Calculated properties

(100)-oriented Si<sub>0.5</sub>Ge<sub>0.5</sub> (2×1 surface reconstruction, termination of 1 Cl/dimer atom), one impact of a neutral 35 eV Ar atom, impinging along the normal, 0.1 Å off the middle of the widest gap between top atoms, lateral distances 1.85 Å to Ge sitting 1.2 Å below the top and 0.23 Å to Ge sitting 2.5 Å below the top, 0 K slab, depths referenced to the host's top atom (positive below, negative above) | r²SCAN molecular dynamics (remark: one trajectory, not a mean) | kinetic energy of the projectile (at 234.2 fs) 2.86 eV
bare TiN(100) surface, one impact of a neutral 15 eV Ar atom, incidence: normal, aim offset: 0.1 Å from center of widest top-layer gap, impact parameters: 1.40 Å (N, top) and 1.58 Å (N, top), slab: 0 K, depth origin: highest host atom (negative = above) | r²SCAN molecular dynamics (remark: one trajectory, not a mean) | kinetic energy of the projectile (at 1.3 fs) 15.03 eV | kinetic energy of the projectile (at 8.9 fs) 14.99 eV | kinetic energy of the projectile (at 16.6 fs) 14.69 eV | kinetic energy of the projectile (at 24.4 fs) 13.02 eV | kinetic energy of the projectile (at 33.4 fs) 6.88 eV | kinetic energy of the projectile (at 38.3 fs) 3.00 eV
F-passivated 2×1 Si(100) surface with each dimer atom capped by a single F, one impact of a neutral 5 eV F atom, at normal incidence onto a 0 K slab, aimed 0.1 Å from the highest Si, flight line 0.59 Å from F (1.5 Å above the top) and 0.10 Å from Si (at the top), depth below the top host atom, heights above it negative | r²SCAN molecular dynamics (remark: the total energy wasn't well conserved; one trajectory, not a mean) | kinetic energy of the projectile (at 1.2 fs) 5.23 eV | kinetic energy of the projectile (at 9.9 fs) 5.16 eV | kinetic energy of the projectile (at 18.8 fs) 4.16 eV | kinetic energy of the projectile (at 32.9 fs) 1.38 eV | kinetic energy of the projectile (at 48.7 fs) 1.66 eV | kinetic energy of the projectile (at 66.1 fs) 1.54 eV
bare a-Al<sub>2</sub>O<sub>3</sub> surface, one impact of a neutral 25 eV H atom, perpendicular incidence, aimed at a spot 0.1 Å from the uppermost Al, trajectory missing an Al 0.5 Å below the top by 0.10 Å and an O at the top by 1.69 Å, substrate temperature 0 K, depths below the highest host atom, negative above it | r²SCAN molecular dynamics (remark: one trajectory, not a mean; a learned potential made the glass) | kinetic energy of the projectile (at 5.7 fs) 21.11 eV | kinetic energy of the projectile (at 6.7 fs) 22.06 eV | kinetic energy of the projectile (at 7.6 fs) 21.98 eV | kinetic energy of the projectile (at 8.6 fs) 21.94 eV
rearranged form of amorphous SiO2 with F, one impact of a neutral 50 eV Ar atom, incident at 30° from the normal, on a line that passes 1.22 Å from F at the top and 0.88 Å from O 3.1 Å below the top, slab at 0 K, depths below the host's highest atom, negative above it | r²SCAN molecular dynamics (remark: one trajectory, not a mean; a learned potential made the glass) | kinetic energy of the projectile (at 0.8 fs) 50.00 eV | kinetic energy of the projectile (at 5 fs) 49.89 eV | kinetic energy of the projectile (at 9.2 fs) 48.80 eV | kinetic energy of the projectile (at 13.5 fs) 43.70 eV | kinetic energy of the projectile (at 18.2 fs) 37.77 eV | kinetic energy of the projectile (at 23 fs) 38.62 eV
m-HfO<sub>2</sub>(-111) fluorinated to 18.3 F atoms/nm², one impact of a neutral 5 eV Cl atom, at normal incidence onto a 0 K slab, aimed 0.1 Å from the highest Hf, flight line 0.54 Å from F (1.8 Å above the top) and 0.10 Å from Hf (at the top), depth below the top host atom, heights above it negative | r²SCAN molecular dynamics (remark: the total energy wasn't well conserved; one trajectory, not a mean) | kinetic energy of the projectile (at 1.3 fs) 5.05 eV | kinetic energy of the projectile (at 13.3 fs) 5.07 eV | kinetic energy of the projectile (at 25.4 fs) 4.48 eV | kinetic energy of the projectile (at 35.6 fs) 2.08 eV | kinetic energy of the projectile (at 42.8 fs) 1.02 eV | kinetic energy of the projectile (at 72 fs) 0.93 eV
uncovered W(110) substrate, one impact of a neutral 50 eV Ar atom, 75° off normal, 0 K slab, initial line of flight 1.83 and 1.43 Å from two W atoms of the top layer, depth z positive into the slab from the outermost host atom | r²SCAN molecular dynamics (remark: one trajectory, not a mean) | kinetic energy of the projectile (at 25.9 fs) 49.88 eV | kinetic energy of the projectile (at 30.1 fs) 49.79 eV | kinetic energy of the projectile (at 63.9 fs) 47.47 eV | kinetic energy of the projectile (at 78.6 fs) 45.94 eV | kinetic energy of the projectile (at 89.9 fs) 47.46 eV | kinetic energy of the projectile (at 119.6 fs) 49.18 eV